First-principles data

* RbScC2O6 (space group R-3): mBEEF volume 14 Å³ per atom
* ordered Pd4Te0.5S0.5 (space group P-4): mBEEF volume 16 Å³ per atom
* Sc8Si5C (space group I-4): r2SCAN+D3(BJ) volume 18 Å³ per atom
* Cs2Ge2BrCl5 (space group Cm): PET-MAD-S 1.6 (machine-learned potential) volume 32 Å³ per atom